Calculated properties

rutile (titanium(IV) oxide), Pt substituting for Ti, charge +2, spin 1, about C1 symmetry, nucleus: Ti with 6 O at 1.81 to 2.14 Å, 2.14 Å from the atom with the most spin, mean of 2 alike
functional: HSE06
remark: not checked against measurements
nuclear quadrupole coupling constant CQ of ⁴⁷Ti: -22.0 MHz
quadrupolar asymmetry parameter ηQ: 0.77